We ran r²SCAN+rVV10 on Pb<sub>4</sub>SBr<sub>6</sub> in Imm2 and found that its formation energy per atom is -0.96 eV/atom.
We ran r2SCAN on RbCdZrF<sub>7</sub> in Cmcm and found that its calculated density is 4.34 g cm⁻³, its energy relative to competing phases is 2 meV/atom and its atomisation energy per atom is 4.80 eV/atom.